{"formula": "BaPtZn3", "sg": "Imma", "xc": "r2SCAN", "occupation n_5p per Ba atom": 6.0, "occupied Ba 5p band center relative to the Fermi level [eV]": -14.22, "occupation n_5d per Pt atom": 9.4, "occupied Pt 5d band center relative to the Fermi level [eV]": -3.56, "occupation n_3d per Zn atom": 10, "occupied Zn 3d band center relative to the Fermi level [eV]": -7.44}